## YBi3Cr4O12 [Pm, monoclinic]
a learned potential, Reuss's bound at 300 K, on a structure that the potential relaxed and DFT didn't results
K_R (300 K, MLIP): 190.6 GPa

## ordered Ga0.4Al0.6 [R-3m, rhombohedral], spin-orbit: if heavy
r²SCAN results
ω_log (r2SCAN, with any SOC correction): 16.0 meV
clean-limit λ_L (r2SCAN, SOC-corrected where applicable): 24 nm
clean-limit coherence length (r2SCAN, with any SOC correction): 446 nm
superconducting gap variation across the Fermi surface (r2SCAN, SOC-corrected where applicable): 45 %
r2SCAN λ⟨ω²⟩ with spin-orbit correction where applied: 283 meV²

## Ni3Si2 [P21/m], spin-orbit: if heavy
r²SCAN results
r2SCAN square-wire resistivity ρ (w = 8 nm, T = 300 K, any SOC correction included): 22.2 μΩ-cm

## cubic thulium dihydride (110) surface
GGA-PBEsol results
work function Φ: 2.31 eV

## HfRhBi [Pnma]
r2SCAN, with independent particles results
365 nm k value of the film: 2.59
n (film, λ = 365 nm): 2.91

## Ru2CuAl3 [Cmmm, orthorhombic]
r²SCAN results
ρ_calc: 7.33 g/cm³
formation energy with respect to competing phases: -8 meV atom⁻¹
cohesive energy of the solid: 5.21 eV per atom
electronic density of states at the Fermi level N(E_F): 0.32 per eV per atom

## ordered In0.4Al0.6Sb [I-4m2, tetragonal]
r2SCAN+rVV10 results
elastic shear modulus: 28 GPa
E: 71 GPa

## Cu7MgGe8O24 [P2/m]
r²SCAN results
ρ_calc: 4.89 g/cm³
formation energy with respect to competing phases: 36 meV atom⁻¹
cohesive energy of the solid: 4.69 eV per atom

## RuAs4 [P-1, triclinic]
r²SCAN results
magnetic moment: 0.00 Bohr magnetons per atom

## LiV2O4 [Fd-3m, cubic]
r²SCAN results
formation energy from the elements: -2.61 eV per atom

## LiAgGa2Se4 [I-4, tetragonal]
r²SCAN results
average volume per atom: 24.1 A^3/atom

## SrRe3OsSi2 [Amm2, orthorhombic]
r²SCAN results
average volume per atom: 17.3 A^3/atom